{"formula": "ordered GaAs0.125P0.875", "sg": "F-43m", "xc": "HSE06", "magnetic moment per atom [Bohr magnetons per atom]": 0.00}
{"formula": "LaPd", "sg": "Cmcm", "xc": "r²SCAN", "modulus of rigidity [GPa]": 18, "Young's modulus [GPa]": 50}
{"formula": "MoP2O7(11-1) slab", "sg": "C2", "xc": "r2SCAN+U", "remark": "may be polar", "specific surface energy [J m⁻²]": 1.06}
{"formula": "ZrNi2", "sg": "Fd-3m", "xc": "r²SCAN", "enthalpy of formation [eV/atom]": -0.39}
{"formula": "Pr3SbO7", "sg": "Cmcm", "xc": "r²SCAN", "crystallographic density Dx [g cm⁻³]": 6.73, "formation energy with respect to competing phases [meV per atom]": -69}
{"formula": "ErPaO4", "sg": "P4/mmm", "xc": "DD-r2SCANH", "remark": "4f levels left out", "theoretical band gap [eV]": 4.65}
{"formula": "columbite-type magnesium metaniobate(010) slab", "xc": "r²SCAN", "specific surface energy [J m⁻²]": 1.05}
{"formula": "BaInBi", "sg": "P3m1", "xc": "r2SCAN+rVV10", "remark": "with spin-orbit coupling", "formation energy with respect to competing phases [meV per atom]": 61}
{"formula": "AgCdGaTe3", "sg": "Cm", "xc": "r²SCAN", "theoretical band gap [eV]": 0.27}
{"formula": "SrMn2F6(301) slab", "sg": "Pnma", "xc": "r2SCAN+U", "specific surface energy [J m⁻²]": 0.56}
{"formula": "Cs3Bi2I6Br3(0001) slab", "sg": "P-3m1", "xc": "r2SCAN+rVV10", "ionization energy [eV]": 6.21}
{"formula": "SrMg5(20-21) slab", "sg": "P6/mmm", "xc": "r²SCAN", "work function φ [eV]": 3.34}
{"formula": "Pd3In2As", "sg": "Cmcm", "case": "hydrogen interstitial", "xc": "r²SCAN", "binding energy for single-H insertion [eV]": -0.59, "ΔV_rel(H_i) [Å³]": 2.6, "M_tot(host cell + one H atom) − M_tot(host cell) [μ_B]": 0.00}
{"formula": "K2Cd3SnP4", "sg": "Cm", "xc": "HSE06", "enthalpy of formation [eV/atom]": -0.33}
{"formula": "La7CuBr12", "sg": "R-3", "xc": "r2SCAN+rVV10", "enthalpy of formation [eV/atom]": -1.84}
{"formula": "CaZrV2O8", "sg": "I-4m2", "xc": "r²SCAN", "crystallographic density Dx [g cm⁻³]": 3.97, "formation energy with respect to competing phases [meV per atom]": -11, "cohesive energy [eV/atom]": 6.39}
{"formula": "Y16Hf15AsO56", "sg": "R-3m", "xc": "GGA-PBEsol", "remark": "the magnetic order is undecided", "magnetic moment per atom [Bohr magnetons per atom]": 0.01}
{"formula": "AgNO3", "sg": "R3c", "xc": "r²SCAN", "enthalpy of formation [eV/atom]": -0.29, "experimental value": "AgNO3 (Pbca): formation enthalpy = -124 kJ/mol (298 K)"}
{"formula": "thallium indium sulfide-III", "xc": "r2SCAN+rVV10", "formation energy of the most stable exchange antisite pair [eV]": 1.98}
{"formula": "TeSO4", "sg": "Cc", "case": "Fe on Te's site", "xc": "r2SCAN, against HSE06's band edges", "donor CTL below the CB minimum [eV]": 3.30, "acceptor ionisation energy (EA − EV) [eV]": 0.89, "deepest defect transition level, from the nearer of the VBM and CBM [eV]": 1.71, "defect PL peak position [eV]": 1.64, "classical carrier capture barrier ΔEb [eV]": 0.81}
{"formula": "YSc2Mg2(041) slab", "sg": "Cmcm", "xc": "GGA-PBEsol", "work function φ [eV]": 3.25}
{"formula": "Pb8Zr7NbO24", "sg": "Pm-3m", "xc": "r2SCANh", "crystallographic density Dx [g cm⁻³]": 8.12}
{"formula": "ScCo2", "sg": "Fd-3m", "xc": "r²SCAN", "highest magnetic moment on any atom [μ_B]": 1.53, "net magnetization [T]": 0.60, "magnitude of the spin polarization at the Fermi level [%]": 61, "min(E_non-FM) − EFM [meV per magnetic atom]": 72}
{"formula": "BaTm2Te4(111) slab", "sg": "Pnma", "xc": "r2SCAN+rVV10", "specific surface energy [J m⁻²]": 0.72}